| crystal | symmetry | case | functional | remark | result |
|---|---|---|---|---|---|
| CaHg2ZnS4 | P3m1 | - | MS-PBEl | - | hole mass (harmonic mean over directions) 0.439 m_e |
| HgZn2SSe2 | P3m1 | - | MS-B86bl | doubtful: the gap is so narrow that the bands may be inverted | hole mass (harmonic mean over directions) 0.137 m_e |
| Li2ZnSnS3Se | P1 | - | AM05 | - | hole mass (harmonic mean over directions) 0.556 m_e |
| ScAuO₂ | No. 194 | (0001) biaxial strain, ε = -0.5% | LAK | - | hole mass (harmonic mean over directions) 0.613 m_e |
| NaBC | No. 187 | - | DFT (PBEsol) | - | hole mass (harmonic mean over directions) 0.359 m_e; shear modulus (Hill average) 110.5 GPa; Young's modulus (Hill average) 262.4 GPa; elastic constant C11 495.1 GPa; elastic constant C12 74.43 GPa |
| Ba₃BSbO₃ | No. 194 | - | r2SCAN meta-GGA | doubtful | hole mass (harmonic mean over directions) 0.701 m_e |
| YLuTa₂O₈ | No. 5 | - | r2SCAN meta-GGA | - | hole mass (harmonic mean over directions) 1.843 m_e; highest zone-centre vibration of the computed cell 822.3 cm⁻¹; energy of mixing from YTaO4 and LuTaO4 in the C2/c structure 1.247 meV/atom |
| Ca₂WO₅ | No. 15 | - | SOGGA | - | hole mass (harmonic mean over directions) 2.055 m_e |